| compound | space group | system | method | remark | result |
|---|---|---|---|---|---|
| triclinic C2H6P10S2 | No. 2 | - | r²SCAN+D3(BJ) | doubtful: it includes the strain energy of another functional's geometry | formation energy from the elements 0.1 eV/atom |
| hexagonal GaNiTa | No. 189 | -2% biaxial strain in the (0001) plane | r2SCAN | - | electronic density of states near the Fermi level (within about 0.2 eV) 0.354 states/eV per atom; E_strained − E_unstrained 8.661 meV/atom; average in-plane normal stress (+ tensile, − compressive) -5.129 GPa |
| Ru3PtPdNi7 | Pmmm | - | SevenNet-l3i5 (machine-learned potential) | - | formation energy from the elements 0.1 eV/atom |
| tetragonal Cu3AgPd2 | No. 139 | I4/mmm order with 56% unlike pairs | PBEsol | - | electronic density of states near the Fermi level (within about 0.4 eV) 0.313 states/eV per atom; energy difference ΔE with respect to the P4/mmm ordered configuration -5.606 meV/atom |